- magnesium aluminum sulfide (Mg2Al2S5) [P-3m1]: DFT-HSE06 calculated band gap 2.93 eV
- C15H12N2O4S [P-1]: r2SCAN+rVV10 calculated band gap 1.80 eV